Computed values

formula	space group	system	method	remark	result	experiment
Ge<sub>13</sub>Si	R3	-	DD-r2SCANH	-	calculated maximum gap around the Fermi energy 0.773 eV; calculated energy of the lowest unoccupied state relative to the highest occupied state 0.773 eV	-
Bi<sub>2</sub>InS<sub>4</sub>Cl	C2/m	-	PBEsol	-	volume per atom 22.7 Å³/atom	-
Ru<sub>4</sub>IrCo<sub>5</sub>	P3m1	copper substituting for cobalt (CuCo) (site 1 of 5), Cu doping level: 20%	BEEF-vdW	-	density of electronic states g(E) within roughly 0.4 eV on either side of the Fermi level 1.021 states/eV per atom; spin polarization near the Fermi level -28.33 %; total spin moment m<sub>s</sub> of the cell 6.453 μ_B; largest atomic spin magnetic moment 1.722 μ_B	-
HfZrBi	I4mm	-	r2SCAN	-	lattice constant a 3.778 Å; unit-cell edge length c 9.750 Å; D<sub>calc</sub> 11.42 g/cm3; mean nearest-neighbour (NN) spacing 3.113 Å; minimum interatomic distance 3.111 Å	-
MoReS<sub>3</sub>Te	Pm	2D form, 1 monolayer	HSE06+D3(BJ)	-	calculated band gap E<sub>g</sub> 0.00 eV	-
ScNbGe	I4/mmm	-	PBEsol	-	volume per atom 18.3 Å³/atom	-
Gd<sub>2</sub>AgZn	P4/mmm	-	BEEF-vdW	-	total magnetic moment per atom 3.66 μB per atom	-
Ir2Ni	I4/mmm	-	PBEsol	-	volume per atom 12.9 Å³/atom	-
Ba<sub>2</sub>SeTe	P4/mmm	(110) slab, 13.5 Å thick layer	HISS+SOC	-	electron affinity χ 2.30 eV	-
fluorite-type PtSn<sub>2</sub>	-	zinc substituting for platinum (ZnPt), 1 out of 8	vdW-DF3-opt1	doubtful	density of electronic states g(E) within roughly 0.4 eV on either side of the Fermi level 0.418 states/eV per atom	-
Hf4SSe7	Pm	-	LDA	-	calculated maximum gap around the Fermi energy 0.310 eV; calculated energy of the lowest unoccupied state relative to the highest occupied state 0.310 eV	-
Mg2ZnS2Se	Cmc21	(110) surface, 12.0 Å film	LDA	-	electron affinity χ 3.69 eV	-
Sc<sub>2</sub>Ni	Fd-3m	cobalt substituting for nickel (CoNi), 1 out of 8	PET-OMat-S+D3(BJ) (machine-learned potential)	-	substitution energy 0.32 eV	-
ZrNbMn4	F-43m	Pb substituting for Nb, 1 in 4	PBEsol	-	lattice constant a 6.866 Å; average distance from the impurity site to the 16 nearest atoms 2.903 Å; volume change per atom 1.272 %	-
InAsS<sub>4</sub>	I-4	ruthenium substituting for arsenic (RuAs), 1 out of 5	r2SCAN	-	substitution energy 0.57 eV	-
SiO<sub>2</sub>	P1	niobium substituting for silicon (NbSi) (site 2 of 4), Nb doping level: 5%	DD-RSH-CAM	doubtful	calculated maximum gap around the Fermi energy 6.919 eV	undoped SiO2 (phase not stated): band gap = 9.0 eV (300 K)
TaNi<sub>2</sub>Al<sub>3</sub>	P4/mmm	-	HSE06	doubtful: it includes the strain energy of another functional's geometry	formation enthalpy -0.60 eV/atom	-
Ti<sub>2</sub>ZnGe<sub>3</sub>	-	film, in (110) orientation,, with a thickness of about 8 Å, orientation given in the ordered crystal's own axes	PBEsol	-	lattice constant a 5.163 Å; cell length b 13.81 Å; mean nearest-neighbour (NN) spacing 2.552 Å; thickness d from the bottommost to the topmost atom 6.960 Å	-
Cd<sub>5</sub>ZnSe<sub>3</sub>Te<sub>3</sub>	P3m1	antimony substituting for tellurium (SbTe) (site 2 of 3), 1 out of 9	HSE06	-	calculated energy of the lowest unoccupied state relative to the highest occupied state 0.000 eV	-
TlInTiF<sub>6</sub>	Cm	(010) slab, 9.1 Å thick layer	r2SCAN	-	calculated band gap E<sub>g</sub> 2.75 eV	-
Sr<sub>2</sub>Cu<sub>4</sub>Ga<sub>3</sub>Sn	P-4m2	-	PBEsol+SOC	-	density of electronic states g(E) within roughly 0.4 eV on either side of the Fermi level 0.450 states/eV per atom	-
Li<sub>3</sub>LaAs<sub>2</sub>	-	film, in (10-10) orientation,, approximately 11 Å thick	HSEsol	-	VBM depth below vacuum 4.18 eV	-
Y<sub>4</sub>CoAg	C2/c	(010) slab, 12.1 Å thick layer	PBEsol	-	surface energy σ 0.89 J/m^2	-
Ba<sub>2</sub>RuAlO<sub>6</sub>	Fm-3m	neutral barium monovacancy (VBa), 30-atom supercell	r2SCAN	not the ground state	average nearest-neighbor outward relaxation at the defect site 0.011 Å; largest host-atom relaxation distance 0.085 Å	-